Relaxed structures from a DFT study of the etch step (*O)3SiF + HF(g) + H2O(g) → (*O)2SiF2 + *OH + H2O(g) (HF breaking the Si-O back bond, with H2O as the proton's relay) on α-cristobalite SiO2(101) with 4.9 NH2 per nm²

They can include metastable forms, forms that only their symmetry keeps from distorting, and reference structures, such as a clean host or a free molecule. Many lattices were held, and may come from another functional. Learned potentials proposed many of the starting structures, and made any amorphous part.

A slab (2 F, 25 H, 7 N, 57 O and 32 Si atoms), relaxed in r2SCAN+rVV10 with the first 40 atoms held:
123
Lattice="12.8567 0 0 -2.0524 12.6918 0 0 0 22.5" pbc="T T F"
H 7.08 2.814 6
H 3.353 5.987 6
H -0.375 9.16 6
H 8.755 12.333 6
H 1.73 0.184 6.474
H 10.859 3.357 6.474
H 7.132 6.53 6.474
H 3.405 9.703 6.474
O 5.86 1.102 7.332
O 2.133 4.275 7.332
O 11.262 7.448 7.332
O 7.535 10.621 7.332
Si 6.589 2.542 7.355
Si 2.862 5.715 7.355
Si -0.866 8.888 7.355
Si 8.264 12.061 7.355
Si 2.254 0.295 7.843
O 9.267 0.518 7.774
Si 11.383 3.467 7.843
O 5.539 3.691 7.774
Si 7.656 6.64 7.843
O 1.812 6.864 7.774
Si 3.929 9.813 7.843
O 10.941 10.037 7.774
O 0 2.816 7.898
O 9.129 5.989 7.898
O 5.402 9.162 7.898
O 1.675 12.335 7.898
Si 5.232 0.017 8.345
O 2.383 1.84 8.29
Si 1.505 3.19 8.345
O 11.512 5.013 8.29
Si 10.634 6.363 8.345
O 7.785 8.186 8.29
Si 6.907 9.536 8.345
O 4.058 11.358 8.29
O 7.806 2.577 8.414
O 4.078 5.75 8.414
O 0.351 8.923 8.414
O 9.481 12.096 8.414
Si 9.107 1.722 8.847
Si 10.778 11.238 8.85
O 10.411 2.674 8.867
Si 5.377 4.892 8.85
O 6.68 5.849 8.867
Si 1.648 8.064 8.853
O 2.954 9.02 8.868
O -0.772 12.191 8.868
O 5.245 0.651 9.836
O 1.542 3.84 9.815
O 10.68 7.004 9.82
O 6.932 10.166 9.832
O 8.92 1.14 10.342
O 5.179 4.304 10.342
O 10.564 10.666 10.345
O 1.447 7.491 10.352
Si 4.673 0.378 11.318
O 0.235 2.144 11.327
Si 0.961 3.589 11.293
O 9.331 5.332 11.325
Si 10.094 6.755 11.299
O 5.588 8.48 11.336
Si 6.375 9.889 11.316
O 1.882 11.635 11.327
O -0.093 4.753 11.654
O 9.065 7.947 11.652
O 5.331 11.063 11.719
Si 9.526 1.332 11.832
O 3.623 1.528 11.754
Si 5.79 4.458 11.836
Si -1.687 10.812 11.838
O 10.992 0.67 11.948
O 7.261 3.813 11.916
O 3.512 6.985 11.939
Si 2.033 7.625 11.855
O -0.213 10.158 11.9
O 9.638 2.876 12.271
O 2.192 3.652 12.339
O 5.897 6.009 12.279
O 2.146 9.171 12.328
O -1.557 12.361 12.291
O 5.902 0.431 12.379
Si 12.513 1.054 12.377
Si 8.763 4.241 12.386
O 11.305 6.793 12.369
Si 5.03 7.368 12.375
O 7.578 9.938 12.387
Si 1.291 10.546 12.376
Si 5.177 12.293 12.74
O 8.525 0.536 12.833
Si 3.466 2.763 12.795
O 4.793 3.676 12.846
Si -0.274 5.893 12.803
Si 8.886 9.072 12.811
O 1.055 6.822 12.869
O 10.196 10.027 12.866
N -0.125 1.699 13.943
N 8.936 4.878 13.95
N 1.451 11.199 13.936
N 5.233 7.969 13.96
H -0.32 2.69 14.076
H 8.778 5.875 14.072
H 1.097 12.127 14.127
H 4.835 8.872 14.188
F 4.965 11.694 14.205
N -0.543 5.154 14.314
N 8.644 8.352 14.33
N 3.208 2.136 14.382
H 2.252 1.783 14.479
H 11.332 4.999 14.537
H 7.679 8.254 14.624
H 12.351 1.176 14.722
H 8.472 4.355 14.686
H 5.081 7.322 14.722
H 1.342 10.606 14.745
H 4.701 1.257 15.074
H 3.33 2.841 15.103
H -0.044 5.502 15.119
H 9.248 8.591 15.1
H 5.866 0.23 15.215
F 7.086 2.982 15.341
H 6.494 2.209 15.426
O 5.521 1.054 15.583

A slab (2 F, 23 H, 7 N, 56 O and 32 Si atoms), relaxed in r2SCAN+rVV10 with the first 40 atoms held:
120
Lattice="12.8567 0 0 -2.0524 12.6918 0 0 0 22.5" pbc="T T F"
H 7.08 2.814 6
H 3.353 5.987 6
H -0.375 9.16 6
H 8.755 12.333 6
H 1.73 0.184 6.474
H 10.859 3.357 6.474
H 7.132 6.53 6.474
H 3.405 9.703 6.474
O 5.86 1.102 7.332
O 2.133 4.275 7.332
O 11.262 7.448 7.332
O 7.535 10.621 7.332
Si 6.589 2.542 7.355
Si 2.862 5.715 7.355
Si -0.866 8.888 7.355
Si 8.264 12.061 7.355
Si 2.254 0.295 7.843
O 9.267 0.518 7.774
Si 11.383 3.467 7.843
O 5.539 3.691 7.774
Si 7.656 6.64 7.843
O 1.812 6.864 7.774
Si 3.929 9.813 7.843
O 10.941 10.037 7.774
O 0 2.816 7.898
O 9.129 5.989 7.898
O 5.402 9.162 7.898
O 1.675 12.335 7.898
Si 5.232 0.017 8.345
O 2.383 1.84 8.29
Si 1.505 3.19 8.345
O 11.512 5.013 8.29
Si 10.634 6.363 8.345
O 7.785 8.186 8.29
Si 6.907 9.536 8.345
O 4.058 11.358 8.29
O 7.806 2.577 8.414
O 4.078 5.75 8.414
O 0.351 8.923 8.414
O 9.481 12.096 8.414
Si 9.103 1.72 8.85
Si 5.377 4.894 8.849
O 10.408 2.669 8.87
O 6.68 5.848 8.865
Si 1.648 8.067 8.854
O 2.955 9.021 8.864
Si 10.778 11.238 8.853
O -0.771 12.19 8.865
O 5.306 0.617 9.847
O 1.528 3.833 9.822
O 10.662 7.017 9.816
O 6.98 10.152 9.825
O 8.872 1.132 10.347
O 5.172 4.323 10.344
O 1.44 7.516 10.357
O 10.56 10.683 10.352
H 5.345 11.88 10.775
Si 4.62 0.487 11.305
O 0.076 2.238 11.321
Si 0.885 3.639 11.286
O 9.167 5.476 11.32
Si 10.02 6.852 11.283
Si 6.317 9.975 11.285
O 5.515 8.575 11.386
O 1.814 11.76 11.388
O 3.583 1.708 11.525
O 5.267 11.206 11.463
O -0.116 4.868 11.59
O 9.04 8.096 11.588
Si 9.444 1.42 11.843
Si 5.708 4.513 11.859
Si 1.977 7.711 11.873
Si -1.739 10.894 11.859
O 10.883 0.722 12.017
O 7.18 3.861 12.013
O 3.448 7.06 12.012
O -0.267 10.25 11.978
O 9.604 2.998 12.146
O 5.82 6.071 12.279
O 2.085 9.265 12.306
O -1.639 12.458 12.258
O 5.773 0.645 12.427
Si 12.415 1.135 12.389
O 2.068 3.648 12.39
Si 8.701 4.33 12.359
O 11.207 6.83 12.379
Si 4.973 7.447 12.413
O 7.479 10.03 12.403
Si 1.247 10.65 12.43
Si 3.386 2.774 12.747
O 4.689 3.738 12.848
Si -0.335 5.964 12.774
Si 8.808 9.174 12.786
O 8.415 0.77 12.904
O 0.964 6.931 12.871
O 10.106 10.143 12.882
Si 6.956 0.457 13.474
N -0.206 1.786 13.947
N 8.943 4.928 13.938
N 5.205 8.045 13.997
N 1.416 11.294 13.982
H -0.374 2.782 14.078
H 8.766 5.92 14.091
H 1.267 12.287 14.135
N 3.172 1.966 14.229
H 4.903 8.997 14.175
F 4.892 11.745 14.193
N -0.584 5.184 14.269
N 8.569 8.375 14.273
H 11.296 5.07 14.526
H 7.595 8.281 14.548
F 6.687 1.492 14.649
H 2.213 1.884 14.552
H 12.303 1.266 14.741
H 8.571 4.388 14.708
H 4.918 7.452 14.765
H 1.225 10.751 14.808
H 3.821 2.139 14.982
H -0.025 5.464 15.06
H 9.147 8.634 15.058

A slab (2 F, 23 H, 7 N, 56 O and 32 Si atoms), relaxed in r2SCAN+rVV10 with the first 40 atoms held:
120
Lattice="12.8567 0 0 -2.0524 12.6918 0 0 0 22.5" pbc="T T F"
H 7.08 2.814 6
H 3.353 5.987 6
H -0.375 9.16 6
H 8.755 12.333 6
H 1.73 0.184 6.474
H 10.859 3.357 6.474
H 7.132 6.53 6.474
H 3.405 9.703 6.474
O 5.86 1.102 7.332
O 2.133 4.275 7.332
O 11.262 7.448 7.332
O 7.535 10.621 7.332
Si 6.589 2.542 7.355
Si 2.862 5.715 7.355
Si -0.866 8.888 7.355
Si 8.264 12.061 7.355
Si 2.254 0.295 7.843
O 9.267 0.518 7.774
Si 11.383 3.467 7.843
O 5.539 3.691 7.774
Si 7.656 6.64 7.843
O 1.812 6.864 7.774
Si 3.929 9.813 7.843
O 10.941 10.037 7.774
O 0 2.816 7.898
O 9.129 5.989 7.898
O 5.402 9.162 7.898
O 1.675 12.335 7.898
Si 5.232 0.017 8.345
O 2.383 1.84 8.29
Si 1.505 3.19 8.345
O 11.512 5.013 8.29
Si 10.634 6.363 8.345
O 7.785 8.186 8.29
Si 6.907 9.536 8.345
O 4.058 11.358 8.29
O 7.806 2.577 8.414
O 4.078 5.75 8.414
O 0.351 8.923 8.414
O 9.481 12.096 8.414
Si 9.104 1.719 8.85
O 10.408 2.673 8.865
Si 5.377 4.893 8.851
O 6.681 5.846 8.866
Si 1.648 8.065 8.853
O 2.955 9.024 8.876
Si 10.778 11.238 8.85
O -0.77 12.189 8.867
O 5.28 0.638 9.837
O 1.541 3.824 9.825
O 10.672 7.002 9.822
O 6.921 10.162 9.83
O 8.9 1.142 10.343
O 5.172 4.314 10.346
O 10.565 10.668 10.344
O 1.44 7.501 10.353
Si 4.657 0.438 11.307
O 0.132 2.175 11.311
Si 0.92 3.587 11.291
O 9.238 5.392 11.323
Si 10.056 6.788 11.294
O 5.687 8.338 11.274
Si 6.332 9.83 11.295
H 4.278 10.676 11.392
O 1.981 11.64 11.383
O 3.529 1.559 11.584
O -0.097 4.795 11.624
O 9.056 8.008 11.625
O 5.162 10.88 11.722
Si 9.482 1.355 11.835
Si -1.701 10.849 11.841
Si 5.733 4.413 11.86
O 3.494 7.009 11.941
Si 2.014 7.649 11.859
O -0.215 10.219 11.907
O 10.929 0.664 11.985
O 7.22 3.787 11.957
O 9.632 2.921 12.218
O 2.127 9.198 12.322
O -1.596 12.403 12.273
O 5.817 0.63 12.413
Si 12.452 1.08 12.379
O 2.111 3.596 12.386
Si 8.728 4.26 12.362
O 5.817 5.939 12.388
O 11.257 6.787 12.376
Si 5.025 7.347 12.374
O 7.525 9.977 12.37
Si 1.287 10.588 12.417
Si 3.393 2.679 12.768
O 4.739 3.579 12.823
Si -0.297 5.911 12.789
Si 8.846 9.125 12.789
O 8.472 0.635 12.873
O 1.021 6.858 12.866
O 10.165 10.071 12.863
Si 6.998 0.525 13.472
N -0.183 1.737 13.937
N 8.917 4.885 13.937
N 5.214 8.07 13.911
H 4.932 9.04 14.003
N 1.401 11.247 13.964
H -0.367 2.73 14.066
H 8.721 5.874 14.077
H 1.298 12.247 14.11
N 3.175 1.919 14.275
N -0.555 5.164 14.298
N 8.595 8.378 14.299
F 4.833 11.923 14.366
F 6.808 1.723 14.499
H 2.21 1.819 14.574
H 11.325 5.055 14.556
H 7.621 8.297 14.576
H 12.314 1.216 14.726
H 8.535 4.345 14.703
H 4.884 7.549 14.713
H 1.148 10.722 14.786
H 3.785 2.175 15.038
H 0.005 5.448 15.087
H 9.178 8.642 15.078

A slab (2 F, 23 H, 7 N, 56 O and 32 Si atoms), relaxed in r2SCAN+rVV10 with the first 40 atoms held:
120
Lattice="12.8567 0 0 -2.0524 12.6918 0 0 0 22.5" pbc="T T F"
H 7.08 2.814 6
H 3.353 5.987 6
H -0.375 9.16 6
H 8.755 12.333 6
H 1.73 0.184 6.474
H 10.859 3.357 6.474
H 7.132 6.53 6.474
H 3.405 9.703 6.474
O 5.86 1.102 7.332
O 2.133 4.275 7.332
O 11.262 7.448 7.332
O 7.535 10.621 7.332
Si 6.589 2.542 7.355
Si 2.862 5.715 7.355
Si -0.866 8.888 7.355
Si 8.264 12.061 7.355
Si 2.254 0.295 7.843
O 9.267 0.518 7.774
Si 11.383 3.467 7.843
O 5.539 3.691 7.774
Si 7.656 6.64 7.843
O 1.812 6.864 7.774
Si 3.929 9.813 7.843
O 10.941 10.037 7.774
O 0 2.816 7.898
O 9.129 5.989 7.898
O 5.402 9.162 7.898
O 1.675 12.335 7.898
Si 5.232 0.017 8.345
O 2.383 1.84 8.29
Si 1.505 3.19 8.345
O 11.512 5.013 8.29
Si 10.634 6.363 8.345
O 7.785 8.186 8.29
Si 6.907 9.536 8.345
O 4.058 11.358 8.29
O 7.806 2.577 8.414
O 4.078 5.75 8.414
O 0.351 8.923 8.414
O 9.481 12.096 8.414
Si 9.104 1.72 8.85
O 10.408 2.673 8.866
Si 5.377 4.892 8.851
O 6.682 5.845 8.866
Si 1.648 8.065 8.853
O 2.956 9.023 8.875
Si 10.779 11.239 8.851
O -0.77 12.19 8.867
O 5.277 0.649 9.832
O 1.537 3.822 9.826
O 10.671 6.998 9.824
O 6.919 10.155 9.834
O 8.898 1.141 10.343
O 5.17 4.311 10.344
O 10.572 10.676 10.349
O 1.443 7.505 10.354
Si 4.645 0.407 11.293
O 0.12 2.172 11.309
Si 0.918 3.58 11.293
O 9.25 5.377 11.326
Si 10.062 6.778 11.297
O 5.718 8.299 11.27
Si 6.34 9.801 11.298
H 4.291 10.67 11.339
O 1.999 11.594 11.319
O 3.505 1.508 11.602
O -0.093 4.788 11.635
O 9.058 7.994 11.63
O 5.155 10.83 11.738
Si 9.476 1.34 11.837
Si -1.699 10.857 11.848
O 7.223 3.773 11.946
Si 5.731 4.387 11.86
O 3.504 6.995 11.931
Si 2.027 7.641 11.858
O -0.204 10.254 11.918
O 10.924 0.653 11.986
O 9.624 2.903 12.235
O 2.158 9.19 12.321
O -1.6 12.409 12.293
O 5.807 0.596 12.399
Si 12.443 1.083 12.385
O 2.115 3.576 12.38
Si 8.728 4.249 12.363
O 5.809 5.906 12.408
O 11.266 6.785 12.376
Si 5.035 7.323 12.373
O 7.525 9.957 12.379
Si 1.308 10.573 12.402
Si 3.386 2.647 12.772
O 4.745 3.529 12.809
Si -0.288 5.912 12.794
Si 8.854 9.114 12.794
O 8.463 0.606 12.867
O 1.034 6.853 12.864
O 10.169 10.065 12.858
Si 6.987 0.507 13.458
N -0.2 1.748 13.939
N 8.907 4.88 13.936
N 5.219 8.061 13.903
H 4.982 9.045 13.973
N 1.374 11.18 13.982
H -0.387 2.741 14.07
H 8.711 5.869 14.073
H 1.135 12.156 14.138
N 3.158 1.92 14.291
N -0.547 5.172 14.306
N 8.615 8.374 14.307
F 4.793 11.907 14.358
F 6.798 1.706 14.483
H 2.186 10.942 14.535
H 2.194 1.84 14.598
H 11.333 5.068 14.566
H 7.649 8.3 14.608
H 12.318 1.223 14.734
H 8.528 4.342 14.705
H 4.858 7.568 14.71
H 3.78 2.164 15.048
H 0.012 5.464 15.094
H 9.229 8.608 15.072

A slab (2 F, 23 H, 7 N, 56 O and 32 Si atoms), relaxed in r2SCAN+rVV10 with the first 40 atoms held:
120
Lattice="12.8567 0 0 -2.0524 12.6918 0 0 0 22.5" pbc="T T F"
H 7.08 2.814 6
H 3.353 5.987 6
H -0.375 9.16 6
H 8.755 12.333 6
H 1.73 0.184 6.474
H 10.859 3.357 6.474
H 7.132 6.53 6.474
H 3.405 9.703 6.474
O 5.86 1.102 7.332
O 2.133 4.275 7.332
O 11.262 7.448 7.332
O 7.535 10.621 7.332
Si 6.589 2.542 7.355
Si 2.862 5.715 7.355
Si -0.866 8.888 7.355
Si 8.264 12.061 7.355
Si 2.254 0.294 7.843
O 9.266 0.518 7.774
Si 11.383 3.467 7.843
O 5.539 3.691 7.774
Si 7.656 6.64 7.843
O 1.812 6.864 7.774
Si 3.929 9.813 7.843
O 10.942 10.037 7.774
O 0 2.816 7.898
O 9.129 5.989 7.898
O 5.402 9.162 7.898
O 1.675 12.335 7.898
Si 5.232 0.017 8.345
O 2.383 1.84 8.29
Si 1.505 3.19 8.345
O 11.512 5.013 8.29
Si 10.634 6.363 8.345
O 7.785 8.186 8.29
Si 6.907 9.536 8.345
O 4.058 11.358 8.29
O 7.806 2.577 8.414
O 4.078 5.75 8.414
O 0.351 8.923 8.414
O 9.48 12.096 8.414
Si 9.104 1.719 8.85
O 10.409 2.673 8.866
Si 5.377 4.893 8.852
O 6.681 5.846 8.867
Si 1.647 8.065 8.853
O 2.956 9.024 8.877
Si 10.778 11.239 8.85
O -0.77 12.189 8.868
O 5.281 0.64 9.836
O 1.543 3.824 9.825
O 10.674 7.001 9.823
O 6.922 10.162 9.831
O 8.9 1.143 10.344
O 5.172 4.316 10.347
O 10.565 10.67 10.345
O 1.439 7.501 10.352
Si 4.66 0.437 11.306
O 0.133 2.176 11.312
Si 0.923 3.588 11.292
O 9.241 5.391 11.325
Si 10.06 6.787 11.296
O 5.692 8.334 11.275
Si 6.335 9.828 11.296
H 4.277 10.667 11.4
O 1.983 11.639 11.378
O 3.531 1.557 11.589
O -0.093 4.795 11.624
O 9.06 8.007 11.626
O 5.163 10.874 11.725
Si 9.484 1.352 11.835
Si -1.698 10.85 11.84
Si 5.735 4.411 11.862
O 3.496 7.008 11.934
Si 2.017 7.648 11.856
O -0.211 10.221 11.902
O 10.932 0.663 11.981
O 7.222 3.788 11.954
O 9.632 2.918 12.222
O 2.132 9.197 12.32
O -1.592 12.404 12.274
O 5.822 0.626 12.41
Si 12.454 1.079 12.378
O 2.114 3.596 12.387
Si 8.73 4.259 12.362
O 5.818 5.937 12.392
O 11.26 6.786 12.379
Si 5.026 7.345 12.374
O 7.527 9.974 12.371
Si 1.291 10.587 12.412
Si 3.395 2.678 12.771
O 4.742 3.575 12.825
Si -0.293 5.912 12.789
Si 8.85 9.126 12.789
O 8.477 0.628 12.872
O 1.026 6.857 12.866
O 10.17 10.071 12.863
Si 7.003 0.518 13.47
N -0.186 1.737 13.938
N 8.917 4.883 13.938
N 5.206 8.07 13.911
H 4.919 9.038 14.004
N 1.41 11.243 13.961
H -0.381 2.728 14.067
H 8.711 5.87 14.079
H 1.287 12.239 14.115
N 3.172 1.926 14.281
N -0.551 5.167 14.299
N 8.6 8.384 14.302
F 4.837 11.917 14.363
F 6.812 1.717 14.497
H 2.208 1.833 14.584
H 11.332 5.069 14.571
H 7.631 8.312 14.592
H 12.317 1.21 14.725
H 8.54 4.338 14.703
H 4.881 7.546 14.713
H 1.197 10.705 14.785
H 3.79 2.168 15.041
H 0.031 5.422 15.081
H 9.201 8.628 15.074

A slab (2 F, 23 H, 7 N, 56 O and 32 Si atoms), relaxed in r2SCAN+rVV10 with the first 40 atoms held:
120
Lattice="12.8567 0 0 -2.0524 12.6918 0 0 0 22.5" pbc="T T F"
H 7.08 2.814 6
H 3.353 5.987 6
H -0.375 9.16 6
H 8.755 12.333 6
H 1.73 0.184 6.474
H 10.859 3.357 6.474
H 7.132 6.53 6.474
H 3.405 9.703 6.474
O 5.86 1.102 7.332
O 2.133 4.275 7.332
O 11.262 7.448 7.332
O 7.535 10.621 7.332
Si 6.589 2.542 7.355
Si 2.862 5.715 7.355
Si -0.866 8.888 7.355
Si 8.264 12.061 7.355
Si 2.254 0.295 7.843
O 9.267 0.518 7.774
Si 11.383 3.467 7.843
O 5.539 3.691 7.774
Si 7.656 6.64 7.843
O 1.812 6.864 7.774
Si 3.929 9.813 7.843
O 10.941 10.037 7.774
O 0 2.816 7.898
O 9.129 5.989 7.898
O 5.402 9.162 7.898
O 1.675 12.335 7.898
Si 5.232 0.017 8.345
O 2.383 1.84 8.29
Si 1.505 3.19 8.345
O 11.512 5.013 8.29
Si 10.634 6.363 8.345
O 7.785 8.186 8.29
Si 6.907 9.536 8.345
O 4.058 11.358 8.29
O 7.806 2.577 8.414
O 4.078 5.75 8.414
O 0.351 8.923 8.414
O 9.481 12.096 8.414
Si 5.378 4.894 8.847
Si 10.78 11.239 8.849
Si 9.103 1.716 8.858
O 10.409 2.669 8.868
O 6.681 5.85 8.867
Si 1.649 8.066 8.851
O 2.954 9.023 8.868
O -0.772 12.194 8.868
O 5.237 0.672 9.81
O 1.577 3.824 9.824
O 10.71 6.987 9.827
O 6.852 10.212 9.819
O 5.2 4.308 10.343
O 1.46 7.488 10.346
O 10.586 10.66 10.344
O 8.902 1.153 10.369
Si 4.762 0.501 11.337
O 0.306 2.08 11.309
Si 1.007 3.536 11.3
O 9.379 5.243 11.265
Si 10.161 6.66 11.303
O 5.771 8.427 11.374
Si 6.517 9.859 11.354
O 2.206 11.689 11.595
O 3.587 1.571 11.656
O -0.065 4.684 11.661
O 9.111 7.795 11.73
O -0.038 10.271 11.708
Si 9.571 1.299 11.84
Si 5.795 4.429 11.841
Si 2.092 7.612 11.831
Si -1.563 10.784 11.796
O 11.039 0.643 11.855
O 7.271 3.749 11.924
O 3.592 7.005 11.852
H 6.533 1.632 12.104
O 5.55 10.949 12.094
O 7.884 9.949 12.193
O 6.036 0.825 12.291
O 9.668 2.842 12.302
O 5.93 5.962 12.33
O 2.197 9.144 12.338
O -1.549 12.31 12.332
Si 12.544 1.013 12.358
O 2.191 3.626 12.396
Si 8.792 4.2 12.352
O 11.365 6.696 12.376
Si 5.092 7.349 12.375
Si 1.401 10.557 12.424
Si 3.463 2.716 12.817
O 4.824 3.607 12.835
Si -0.189 5.833 12.804
O 1.144 6.759 12.834
Si 9.063 9.019 12.79
O 10.455 9.853 12.83
O 8.645 0.565 12.949
Si 5.874 11.887 13.369
N -0.175 1.685 13.917
N 8.944 4.902 13.894
H -0.355 2.681 14.034
H 8.779 5.899 14.01
N 5.214 7.958 13.966
N 1.304 11.065 14.034
H 4.748 8.836 14.162
H 1.238 12.055 14.23
N -0.434 5.139 14.337
N 8.721 8.415 14.346
F 4.612 12.049 14.298
N 3.198 2.12 14.371
F 6.865 11.155 14.376
H 2.266 1.837 14.642
H 7.728 8.353 14.554
H 12.294 1.171 14.697
H 8.605 4.396 14.7
H 11.462 5.095 14.656
H 5.025 7.309 14.719
H 0.818 10.518 14.727
H 3.93 1.823 14.993
H 0.207 5.34 15.089
H 9.199 8.853 15.121

A slab (2 F, 25 H, 7 N, 57 O and 32 Si atoms), relaxed in r2SCAN+rVV10 with the first 40 atoms held:
123
Lattice="12.8567 0 0 -2.0524 12.6918 0 0 0 22.5" pbc="T T F"
H 7.08 2.814 6
H 3.353 5.987 6
H -0.375 9.16 6
H 8.755 12.333 6
H 1.73 0.184 6.474
H 10.859 3.357 6.474
H 7.132 6.53 6.474
H 3.405 9.703 6.474
O 5.86 1.102 7.332
O 2.133 4.275 7.332
O 11.262 7.448 7.332
O 7.535 10.621 7.332
Si 6.589 2.542 7.355
Si 2.862 5.715 7.355
Si -0.866 8.888 7.355
Si 8.264 12.061 7.355
Si 2.254 0.295 7.843
O 9.267 0.518 7.774
Si 11.383 3.467 7.843
O 5.539 3.691 7.774
Si 7.656 6.64 7.843
O 1.812 6.864 7.774
Si 3.929 9.813 7.843
O 10.941 10.037 7.774
O 0 2.816 7.898
O 9.129 5.989 7.898
O 5.402 9.162 7.898
O 1.675 12.335 7.898
Si 5.232 0.017 8.345
O 2.383 1.84 8.29
Si 1.505 3.19 8.345
O 11.512 5.013 8.29
Si 10.634 6.363 8.345
O 7.785 8.186 8.29
Si 6.907 9.536 8.345
O 4.058 11.358 8.29
O 7.806 2.577 8.414
O 4.078 5.75 8.414
O 0.351 8.923 8.414
O 9.481 12.096 8.414
Si 9.103 1.72 8.843
Si 1.647 8.066 8.845
O 10.409 2.672 8.868
Si 5.377 4.892 8.854
O 6.683 5.846 8.868
O 2.956 9.016 8.867
Si 10.779 11.238 8.851
O -0.773 12.193 8.867
O 5.284 0.64 9.833
O 1.534 3.819 9.833
O 10.695 6.998 9.826
O 6.936 10.16 9.838
O 8.883 1.134 10.331
O 1.416 7.478 10.328
O 10.564 10.668 10.347
O 5.187 4.324 10.356
Si 4.687 0.383 11.309
O 0.202 2.119 11.315
Si 0.971 3.542 11.317
O 9.398 5.258 11.287
Si 10.117 6.703 11.296
O 5.604 8.464 11.33
Si 6.372 9.881 11.321
O 1.875 11.655 11.322
O 3.67 1.581 11.669
O -0.056 4.714 11.739
O 9.052 7.862 11.665
O 5.337 11.051 11.739
Si 9.503 1.3 11.814
Si 2.026 7.65 11.813
Si -1.677 10.806 11.84
O 10.966 0.629 11.885
Si 5.756 4.476 11.864
O 3.494 6.982 11.869
O -0.209 10.156 11.893
O 7.24 3.847 11.978
O 9.633 2.848 12.254
O 5.851 6.02 12.338
O 2.152 9.19 12.271
O -1.579 12.351 12.315
O 5.9 0.421 12.391
Si 12.47 1.028 12.359
O 2.173 3.571 12.395
Si 8.766 4.218 12.36
O 11.299 6.767 12.395
Si 4.984 7.388 12.375
O 7.59 9.916 12.39
Si 1.293 10.57 12.389
O 8.513 0.526 12.837
Si 3.477 2.709 12.825
Si -0.261 5.894 12.828
O 1.048 6.866 12.845
Si 8.896 9.038 12.759
O 10.184 10.002 12.841
Si 5.161 12.272 12.775
O 4.789 3.661 12.873
N -0.265 1.69 13.93
N 8.824 4.943 13.908
N 5.089 8.054 13.937
N 1.442 11.195 13.94
H 12.149 2.595 14.067
H 4.717 8.986 14.077
H 1.328 12.184 14.124
H 8.297 7.321 14.176
F 4.986 11.673 14.228
N 3.225 2.018 14.349
H 9.756 5.062 14.298
N 8.715 8.248 14.302
N -0.596 5.248 14.369
H 0.844 8.066 14.549
H 8.224 4.535 14.614
H 12.35 1.083 14.702
H 2.272 1.887 14.663
H 4.831 7.473 14.723
H 1.16 10.6 14.712
H 0.161 4.754 14.828
H 11.856 5.922 15.016
H 9.973 7.905 14.984
H 8.126 8.753 14.958
H 3.879 2.134 15.106
O 0.542 8.661 15.246
H -0.392 8.424 15.366
F 10.813 7.592 15.489

A slab (1 F, 22 H, 7 N, 56 O and 32 Si atoms), relaxed in r2SCAN+rVV10 with the first 40 atoms held:
118
Lattice="12.8567 0 0 -2.0524 12.6918 0 0 0 22.5" pbc="T T F"
H 7.08 2.814 6
H 3.353 5.987 6
H -0.375 9.16 6
H 8.755 12.333 6
H 1.73 0.184 6.474
H 10.859 3.357 6.474
H 7.132 6.53 6.474
H 3.405 9.703 6.474
O 5.86 1.102 7.332
O 2.133 4.275 7.332
O 11.262 7.448 7.332
O 7.535 10.621 7.332
Si 6.589 2.542 7.355
Si 2.862 5.715 7.355
Si -0.866 8.888 7.355
Si 8.264 12.061 7.355
Si 2.254 0.295 7.843
O 9.267 0.518 7.774
Si 11.383 3.467 7.843
O 5.539 3.691 7.774
Si 7.656 6.64 7.843
O 1.812 6.864 7.774
Si 3.929 9.813 7.843
O 10.941 10.037 7.774
O 0 2.816 7.898
O 9.129 5.989 7.898
O 5.402 9.162 7.898
O 1.675 12.335 7.898
Si 5.232 0.017 8.345
O 2.383 1.84 8.29
Si 1.505 3.19 8.345
O 11.512 5.013 8.29
Si 10.634 6.363 8.345
O 7.785 8.186 8.29
Si 6.907 9.536 8.345
O 4.058 11.358 8.29
O 7.806 2.577 8.414
O 4.078 5.75 8.414
O 0.351 8.923 8.414
O 9.481 12.096 8.414
Si 9.103 1.719 8.84
Si 1.649 8.068 8.845
O 10.409 2.671 8.868
Si 5.379 4.893 8.854
O 6.682 5.849 8.867
O 2.956 9.019 8.868
Si 10.778 11.238 8.851
O -0.773 12.192 8.867
O 5.283 0.644 9.831
O 1.532 3.816 9.835
O 10.691 6.987 9.832
O 6.928 10.172 9.829
O 8.877 1.114 10.318
O 1.43 7.494 10.336
O 10.56 10.666 10.342
O 5.205 4.321 10.359
Si 4.676 0.402 11.303
O 0.185 2.122 11.321
Si 0.952 3.544 11.313
O 9.345 5.309 11.312
Si 10.082 6.748 11.306
O 5.59 8.5 11.342
Si 6.37 9.915 11.317
O 1.853 11.678 11.321
O 9.064 7.944 11.648
O 3.658 1.603 11.652
O -0.08 4.719 11.719
O 5.325 11.091 11.71
Si 9.498 1.307 11.796
Si 2.019 7.667 11.831
Si -1.701 10.795 11.842
O 10.954 0.621 11.887
Si 5.757 4.49 11.873
O 3.49 7.01 11.915
O -0.222 10.154 11.895
O 7.235 3.86 12.037
O 9.652 2.865 12.177
O 5.845 6.037 12.328
O 2.144 9.211 12.289
O -1.578 12.348 12.301
O 5.878 0.439 12.396
Si 12.46 1.015 12.353
O 2.146 3.58 12.401
Si 8.777 4.223 12.372
O 11.273 6.774 12.412
Si 4.993 7.412 12.383
O 7.576 9.976 12.383
Si 1.275 10.581 12.37
O 8.492 0.571 12.833
Si 3.462 2.725 12.812
Si -0.274 5.909 12.799
O 1.025 6.877 12.835
Si 8.852 9.068 12.816
Si 5.153 12.299 12.76
O 4.766 3.684 12.871
O 10.18 10.004 12.856
N 12.58 1.66 13.937
N 1.412 11.237 13.92
N 8.933 4.84 13.954
N 5.135 8.065 13.952
H 12.065 2.523 14.091
H 4.799 9.01 14.104
H 1.284 12.23 14.079
F 4.977 11.686 14.21
N 3.21 2.009 14.331
H 9.881 4.835 14.321
N -0.569 5.2 14.337
N 8.518 8.409 14.34
H 7.521 8.291 14.503
H 2.252 1.916 14.645
H 8.979 7.535 14.563
H 12.363 1.015 14.687
H 8.291 4.491 14.652
H 0.183 4.609 14.676
H 4.878 7.484 14.738
H 1.204 10.696 14.744
H 3.857 2.154 15.089
H -0.804 5.857 15.072
